Tm$_3$GaO$_6$ (Cmc2$_1$) was studied in HSE06 (remark: 4f levels left out), where its calculated E$_g$ equals 5.34 eV. Within r2SCAN+rVV10, RbCuUTe$_3$ (Cmcm) is found to have a calculated E$_g$ of 0.54 eV. Mg$_3$TaPd$_{12}$ (P4/mmm) was studied in r²SCAN, where its calculated E$_g$ equals 0.00 eV. Within r²SCAN, Na$_2$HgPb (F-43m) is found to have a calculated E$_g$ of 0.00 eV.